DFT results

amorphous InGaZnO4 (cooled at 3 K/ps), Ga atom (with a share of the trapped electrons; neighbours O at 1.87, 1.87 and 1.98 Å; nearest metal In at 2.60 Å; 1.51 Å from the defect) at an O vacancy holding one H (charge -1; as H on metal; the missing O was bonded to 2 In and 1 Ga; nearest metals Ga at 1.5 Å, In at 1.8 Å, In at 2.3 Å, Zn at 3.1 Å and Zn at 3.2 Å) by HSE06 on r²SCAN geometries (remark: such values missed their lab check; a learned potential made the glass; it may ionize in a larger cell; metals trap two of the electrons, and in HSE06 such forms are almost never as stable as charge +1; the sign means little, as η is near 1) -> ⁷¹Ga quadrupole coupling constant (C_Q) -22.2 MHz, quadrupolar asymmetry parameter ηQ 0.94